First-principles data

DFT (r2SCAN) gives Mn3Co (space group Pm-3m) (no spin) a cell volume per atom of 10.3 Å³ per atom. Experimentally, Mg2SiO4 (forsterite, Pnma) has an optical gap of 7.5 eV (single crystal, onset of absorption, possibly excitonic, band gap may be higher, optical transmission). HSEsol gives Mg2SiO4 (space group Fd-3m) a computed bandgap energy of 7.10 eV. DFT (r2SCAN) gives WReC (space group P63mc) a mass density of 17.66 g cm⁻³, an energy relative to competing phases of 132 meV/atom, an atomization energy per atom of 7.69 eV/atom and a density of states at the Fermi energy of 0.65 per eV per atom. r2SCAN+rVV10 predicts that La₄BiSbO₁₀ (space group P2₁) (NSP calculation) has a cell volume per atom of 15.1 Å³ per atom.